Calculated properties

Task: estimate the HSE06 (relaxed in HSE06) result for Cl_O in amorphous In-Ga-Zn-O (In:Ga:Zn = 1:1:4) (remark: a learned potential made the glass; not checked against measurements; the sites that gave a value needn't be typical).
Answer: standard deviation over sites of the Fermi level, counted upwards from the conduction band minimum, at which the ion takes two electrons and parts into a neutral O vacancy and a distant ion (charge +1) 0.19 eV

Q: What does DFT (r2SCAN) give for F on O's site in amorphous In-Ga-Zn oxide (In:Ga:Zn = 3:2:1) (remark: a learned potential made the glass; not checked against measurements; some of the neutral vacancies are shallow in r2SCAN, and may ionise in a larger cell)?
A: The standard deviation over sites of the Fermi level, counted upwards from the conduction band minimum, at which the ion takes two electrons and parts into a neutral O vacancy and a distant ion (charge +1) is 0.15 eV.

Q: What does HISS give for the O-site Cl dopant in low-density a-InGaZnO4 (4.75 g/cc) (remark: a learned potential made the glass; not checked against measurements; the sites that gave a value needn't be typical)?
A: The standard deviation over sites of the Fermi level, counted upwards from the conduction band minimum, at which the ion takes two electrons and parts into a neutral O vacancy and a distant ion (charge +1) is 0.19 eV.

Q: What does DD-PBE0 give for amorphous indium gallium oxide (2:1 In:Ga) with one O replaced by F (remark: a learned potential made the glass; not checked against measurements; the sites that gave a value needn't be typical; some of the neutral vacancies are shallow in r2SCAN, and may ionise in a larger cell)?
A: The standard deviation over sites of the Fermi level, counted upwards from the conduction band minimum, at which the ion takes two electrons and parts into a neutral O vacancy and a distant ion (charge +1) is 0.15 eV.